r2SCAN+D3(BJ)-ATM gives C<sub>4</sub>H<sub>9</sub>Cl<sub>2</sub>F<sub>3</sub>O<sub>3</sub>PSeSb [P2<sub>1</sub>/c] a reciprocal of the direction-averaged inverse hole effective mass of 3.381 m₀.

N12 gives CoSb2O6 [P-31m] (remark: doubtful) a reciprocal of the direction-averaged inverse hole effective mass of 7.772 m₀.

r2SCAN+D3(BJ)-ATM predicts that Cu3ScAl2Se6 [C2] has a reciprocal of the direction-averaged inverse hole effective mass of 0.642 m₀.

hybrid DFT (HSE06) gives elpasolite Cs<sub>2</sub>NaScCl<sub>6</sub> (remark: doubtful) a reciprocal of the direction-averaged inverse hole effective mass of 1.802 m₀.

DFT (r2SCAN) gives CaGdPTe [R3m] a reciprocal of the direction-averaged inverse hole effective mass of 0.266 m₀, a VRH shear modulus G of 39.28 GPa, a VRH-averaged elastic modulus E of 96.09 GPa, a C11 of 111.0 GPa, a C12 of 29.29 GPa and a C13 of 35.30 GPa.

DFT (PBEsol) predicts that ZrO<sub>2</sub> [Pca2<sub>1</sub>] (+4.5% shear, axes [010] and [100]) has a reciprocal of the direction-averaged inverse hole effective mass of 1.672 m₀, an energy relative to the unstrained structure of 8.647 meV/atom and a shear component of the stress tensor of 5.407 GPa.

DFT (PBEsol) predicts that Mg7S5Se2 [R-3m] has a reciprocal of the direction-averaged inverse hole effective mass of 0.520 m₀.

TASK predicts that YHfNO<sub>2</sub> [I2<sub>1</sub>2<sub>1</sub>2<sub>1</sub>] (10 GPa) has a reciprocal of the direction-averaged inverse hole effective mass of 1.010 m₀.

DFT (r2SCAN) gives PbCdSSe [Cm] (on the lattice of PbHgSSe) a reciprocal of the direction-averaged inverse hole effective mass of 0.344 m₀.

DFT (r2SCAN) predicts that ZnSiSbAs [I2<sub>1</sub>2<sub>1</sub>2<sub>1</sub>] has a reciprocal of the direction-averaged inverse hole effective mass of 0.156 m₀.

r2SCAN+D3(BJ) gives InPS [C2/m] (remark: doubtful) a reciprocal of the direction-averaged inverse hole effective mass of 1.162 m₀.

mTASK gives Y<sub>2</sub>Si<sub>2</sub>O<sub>7</sub> [Fd-3m] a reciprocal of the direction-averaged inverse hole effective mass of 1.558 m₀.

hybrid DFT (HSE06) gives Sr<sub>2</sub>Ge<sub>3</sub>O<sub>8</sub> [C2/m] (remark: doubtful) a reciprocal of the direction-averaged inverse hole effective mass of 2.757 m₀.

SG4 predicts that C<sub>4</sub>H<sub>12</sub>F<sub>4</sub>O<sub>2</sub>Te<sub>2</sub>Ge<sub>2</sub> [P-1] (4.5 GPa) has a reciprocal of the direction-averaged inverse hole effective mass of 2.358 m₀.

DFT (r2SCAN) gives K2NaP [P63/mmc] a reciprocal of the direction-averaged inverse hole effective mass of 1.061 m₀, a VRH shear modulus G of 12.70 GPa, a VRH-averaged elastic modulus E of 31.40 GPa, a C11 of 41.13 GPa and a C12 of 12.63 GPa.

rev-vdW-DF2 gives ZrMo<sub>2</sub>O<sub>8</sub> [P-3m1] (+2% [1-100] uniaxial strain, lateral dimensions fixed) (remark: doubtful) a reciprocal of the direction-averaged inverse hole effective mass of 3.317 m₀.

vdW-DF2 predicts that CaClI [C2/m] (remark: doubtful) has a reciprocal of the direction-averaged inverse hole effective mass of 1.369 m₀.

DFT (PBEsol) gives CsBi<sub>4</sub>Te<sub>6</sub> [C2/m] (+2% equibiaxial strain in (100)) a reciprocal of the direction-averaged inverse hole effective mass of 0.159 m₀, an energy relative to the unstrained structure of 5.699 meV/atom and a direction-averaged in-plane stress σ<sub>ip</sub> (positive for tension) of 1.196 GPa.

r2SCAN+D3(BJ)-ATM gives HfTi<sub>3</sub>O<sub>8</sub> [Immm] (under uniaxial strain of +0.8% in the [100] direction) a reciprocal of the direction-averaged inverse hole effective mass of 2.106 m₀, an energy relative to the unstrained structure of 0.865 meV/atom and a uniaxial stress (tension positive) of 3.171 GPa.

TASK predicts that Be<sub>2</sub>HgZn<sub>2</sub>Te<sub>5</sub> [I-4m2] has a reciprocal of the direction-averaged inverse hole effective mass of 0.304 m₀.

rVV10 gives C<sub>8</sub>H<sub>8</sub>Br<sub>4</sub> [P2<sub>1</sub>/c] a reciprocal of the direction-averaged inverse hole effective mass of 1.429 m₀.

DFT (r2SCAN) predicts that MgTe [F-43m] has a reciprocal of the direction-averaged inverse hole effective mass of 0.460 m₀.

rVV10 predicts that C<sub>8</sub>H<sub>6</sub>I<sub>4</sub> [P-1] (1.5 GPa) has a reciprocal of the direction-averaged inverse hole effective mass of 0.916 m₀.

DFT (PBEsol) predicts that PbTaNbV<sub>2</sub>O<sub>11</sub> [R3m] (+1% equibiaxial strain in (0001)) has a reciprocal of the direction-averaged inverse hole effective mass of 1.879 m₀, an energy relative to the unstrained structure of 1.599 meV/atom and a direction-averaged in-plane stress σ<sub>ip</sub> (positive for tension) of 1.912 GPa.